Computed values

Ti6SiC2 (#174)
functional: WC
remark: doubtful: it includes the strain energy of another functional's geometry
mixing enthalpy with respect to P-62m Ti2Si and P-62m Ti2C: -19.51 meV per atom

Ti6Si2C (#189)
functional: WC
remark: doubtful: it includes the strain energy of another functional's geometry
mixing enthalpy with respect to P-62m Ti2Si and P-62m Ti2C: -73.95 meV per atom